First-principles data

According to r²SCAN, nickel manganese selenide (Ni2MnSe4) (C2/m) has a ρ × λ (worst axis) of 37.9 ×10⁻¹⁶ Ω m².

According to r²SCAN, Mg4Ag2Ga5 intermetallic (P2/m) has a ρ × λ (worst axis) of 14.4 ×10⁻¹⁶ Ω m².

According to r²SCAN, Mg2Pd3Sn intermetallic (Cmmm) has a ρ × λ (worst axis) of 11.4 ×10⁻¹⁶ Ω m².

According to r2SCAN+rVV10, Ba9Sb3N2 (P-3m1) has a ρ × λ (worst axis) of 38.9 ×10⁻¹⁶ Ω m² and a current spin polarisation P of 0.0 %.

At the r²SCAN level, Mg3WRh4 intermetallic (P4/mmm) shows a ρ × λ (worst axis) of 36.9 ×10⁻¹⁶ Ω m².

At the r²SCAN level, ScZnGaAl (Pmmm) shows a ρ × λ (worst axis) of 14.4 ×10⁻¹⁶ Ω m².

According to r²SCAN, MnFePd3 (C2/m) has a ρ × λ (worst axis) of 30.7 ×10⁻¹⁶ Ω m².

At the r²SCAN level, hafnium chromium germanide (HfCrGe) (P-62m) shows a ρ × λ (worst axis) of 72.8 ×10⁻¹⁶ Ω m² and a current spin polarisation P of 20 %.

At the r2SCAN+rVV10 level, TlAg5Te4 (Immm) shows a ρ × λ (worst axis) of 66.3 ×10⁻¹⁶ Ω m².

At the r2SCAN+rVV10 level, potassium silver cadmium chloride (K3Ag2CdCl9) (P-3m1) shows a ρ × λ (worst axis) of 86.9 ×10⁻¹⁶ Ω m².

At the r²SCAN level, Ir3PdSn4 intermetallic (P2/m) shows a ρ × λ (worst axis) of 19.6 ×10⁻¹⁶ Ω m².

At the r²SCAN level, ZrNiRhGa intermetallic (I-4m2) shows a ρ × λ (worst axis) of 65.8 ×10⁻¹⁶ Ω m².

At the r²SCAN level, RuRh2Pt intermetallic (R-3m) shows a ρ × λ (worst axis) of 9.26 ×10⁻¹⁶ Ω m².

At the r²SCAN level, calcium gold indium silicide (Ca2Au3In4Si2) (Cmmm) shows a ρ × λ (worst axis) of 24.0 ×10⁻¹⁶ Ω m².

At the r²SCAN level, copper manganese aluminum selenide (Cu2MnAlSe4) (I-4) shows a ρ × λ (worst axis) of 41.8 ×10⁻¹⁶ Ω m² and a current spin polarisation P of 100 %.

According to r²SCAN, LaSc4Au5 intermetallic (P4/mmm) has a ρ × λ (worst axis) of 42.0 ×10⁻¹⁶ Ω m².